Computed values

r2SCAN+D3(BJ)-ATM run on Mo7W5 (space group P2/m), neutral V_Mo (site 2 of 4), 24-atom simulation cell finished: density of states within about 0.4 eV of the Fermi level = 0.532 states/eV per atom
hybrid DFT (HSE06) run on Hf2Si (space group I4/mcm), Zr substituting for Hf, 1 in 16 finished: density of states within about 0.4 eV of the Fermi level = 0.304 states/eV per atom
DFT (r2SCAN) run on CaFeGe2Ir (space group I-4m2), Ru_Fe, 1 in every 5 substituted finished: density of states within about 0.4 eV of the Fermi level = 0.510 states/eV per atom, spin polarisation near the Fermi level = -12.55 %, net spin moment of the cell = 10.08 μB, largest spin moment on one atom = 2.749 μB
DFT (r2SCAN) run on InPd7 (space group Fm-3m), Ga_In, 1 in every 4 substituted finished: density of states within about 0.4 eV of the Fermi level = 1.139 states/eV per atom
DFT (PBEsol) run on CaPdSn (space group P31m) finished: density of states within about 0.4 eV of the Fermi level = 0.487 states/eV per atom
TM run on Sc2HfIr9 (space group P4/mmm), neutral Sc vacancy, 24-atom cell finished: density of states within about 0.4 eV of the Fermi level = 0.881 states/eV per atom
optB88-vdW run on GeSi5VW2 (space group I4mm) finished: density of states within about 0.4 eV of the Fermi level = 0.262 states/eV per atom
DFT (PBEsol) run on CrNNb (space group P4/nmm), W_Nb, 1 in every 8 substituted finished: density of states within about 0.4 eV of the Fermi level = 0.403 states/eV per atom
DFT (r2SCAN) run on Ni2InTe (space group Pbcm), neutral Te-on-In antisite, 32-atom cell finished: density of states within about 0.4 eV of the Fermi level = 0.538 states/eV per atom
DFT (PBEsol) run on O8Ti4V (space group C2/m), Mn_Ti (site 3 of 3), 1 in every 8 substituted finished: density of states within about 0.4 eV of the Fermi level = 0.470 states/eV per atom, spin polarisation near the Fermi level = 9.82 %, net spin moment of the cell = 4.535 μB, largest spin moment on one atom = 1.942 μB
r2SCAN+SOC run on AsSi5Y8 (space group I-4), neutral V_Y (site 2 of 2), 28-atom simulation cell finished: density of states within about 0.4 eV of the Fermi level = 0.346 states/eV per atom
DFT (PBEsol) run on RhSbZn (space group F-43m), Si_Sb, 1 in every 8 substituted finished: density of states within about 0.4 eV of the Fermi level = 0.536 states/eV per atom
HISS run on CaNi2Pd2Ga6 (space group Amm2) finished: density of states within about 0.4 eV of the Fermi level = 0.279 states/eV per atom, energy of mixing from CaPd4Ga6 and CaNi4Ga6 in the P-6m2 structure = -8.746 meV/atom
hybrid DFT (HSE06) run on Au2TaW5 (space group P-4m2) finished: density of states within about 0.4 eV of the Fermi level = 0.672 states/eV per atom
DFT-LDA run on HgMnTe2 (space group R-3m), Ga_Hg, 1 in every 7 substituted finished: density of states within about 0.4 eV of the Fermi level = 0.437 states/eV per atom, spin polarisation near the Fermi level = 21.06 %, net spin moment of the cell = 23.75 μB, largest spin moment on one atom = 3.764 μB
optPBE-vdW run on Hf2ZrAl (space group P4/mmm) finished: density of states within about 0.4 eV of the Fermi level = 0.819 states/eV per atom
SG4 run on PtRhRu2 (space group P4mm), neutral V_Ru (next to 4 Rh and 8 Ru), 32-atom simulation cell finished: density of states within about 0.4 eV of the Fermi level = 1.186 states/eV per atom
DFT (r2SCAN) run on InPd2Zr3 (space group P4/mmm) finished: density of states within about 0.4 eV of the Fermi level = 0.862 states/eV per atom
MS1 run on AgS2 (space group Fmmm), Hg_Ag, 1 in every 10 substituted finished: density of states within about 0.4 eV of the Fermi level = 0.168 states/eV per atom
hybrid DFT (HSE06) run on Al3N2Y9 (space group P-3m1), neutral Al_N, 28-atom simulation cell finished: density of states within about 0.4 eV of the Fermi level = 0.547 states/eV per atom
HSE12s run on InS2Y4 (space group P21/m) finished: density of states within about 0.4 eV of the Fermi level = 0.522 states/eV per atom
DFT (r2SCAN) run on D03 Fe3Ga (space group Fm-3m), Be substituting for Fe (next to 4 Fe and 4 Ga), 1 in 24 finished: density of states within about 0.4 eV of the Fermi level = 0.640 states/eV per atom, spin polarisation near the Fermi level = -48.07 %, net spin moment of the cell = 57.92 μB, largest spin moment on one atom = 2.821 μB
r2SCAN+SOC run on GeLa5Se4 (space group I4/m) finished: density of states within about 0.4 eV of the Fermi level = 0.479 states/eV per atom
DFT (PBEsol) run on C5HfTa2V2 (space group R3m), B_C (next to 3 Hf and 3 Ta), 1 in every 20 substituted finished: density of states within about 0.4 eV of the Fermi level = 0.361 states/eV per atom